When Co3NiSi2 [P-4m2] is calculated with WC, the N(E) within ~0.4 eV of EF is 1.110 states/eV per atom.